Calculated properties

- Y7AlW8O32 [No. 1]: r2SCAN+U calculated band gap 1.1 eV
- Ho2Sc3Se6 [No. 12]: r2SCAN volume 23 Å³ per atom